Computed values

Q: What does r2SCAN+rVV10 give for CsPrHgTe3 (Cmcm)?
A: The density is 6.19 g/cm³ and the energy above competing phases is -29 meV/atom.

Q: What does TASK give for pyrite-type GeN2?
A: The theoretical band gap is 3.30 eV.